crystal & symmetry & case & theory & result \\
\hline
Cs$_2$SnCl$_3$I$_3$ & R3m & - & SevenNet-l3i5+D3(BJ) (machine-learned potential) & shear modulus (Hill average) 4.77 GPa; Young's modulus (Hill average) 12.63 GPa; elastic constant C11 19.84 GPa; elastic constant C12 9.18 GPa; elastic constant C13 7.25 GPa; elastic constant C33 20.47 GPa \\
aluminum trichloride & - & 2D form, strained +3% along both in-plane axes & GGA-PBE & ionization potential 8.09 eV \\
GaAlNP & P3m1 & - & PET-OMAD-S (machine-learned potential) & elastic constant C44 42.88 GPa \\
Co4GeSi3 & R3 & - & GGA-PBE & lattice constant a 6.323 Å; lattice constant c 7.804 Å; density 7.240 g/cm³; mean distance to the nearest neighbour 2.332 Å \\
LiMg & P$\bar{6}$m2 & (10$\bar{1}$0)-plane biaxial strain: +1.5%, cell clamped out of plane & MEAM (force field) & lowest optical phonon at the zone centre (negative if imaginary) 87.97 cm⁻¹ \\
ZnHfSi$_2$O$_7$ & C2 & - & GGA-PBE & mean electron effective mass 0.48 electron masses \\
CsLuAg$_8$Sb$_4$ & C2/m & - & r²SCAN & formation energy -0.14 eV per atom \\
HfSiO$_4$ (hafnium orthosilicate) & P$\bar{6}$m2 & - & GGA-PBEsol & mean electron effective mass 0.65 electron masses \\